Q: What does r2SCAN+rVV10 give for Zr2CrWTa4C8 (P-1) (remark: doubtful: it includes the strain energy of another functional's geometry)?
A: The mixing energy relative to ZrCrTa2C4 and ZrWTa2C4 in the C2/m structure is -4.381 meV/atom.